[SCAN] tetragonal La2Ag4MgIn (P4/mmm) (remark: doubtful: it includes the strain energy of another functional's geometry): energy of mixing from LaAg2In and LaAg2Mg in the Fm-3m structure = 4.841 meV/atom